monoclinic ordered PtSi₀.₇₅Ge₀.₂₅ [Pm], under uniaxial strain of -1% in the [001] direction
functional: PET-MAD-S 1.6 (machine-learned potential)
volume: 15.4 Å³ per atom

Pb4CdSTe4 [R-3m], +1% uniaxial strain along [1-100]
functional: r2SCAN0+SOC
volume: 31.3 Å³ per atom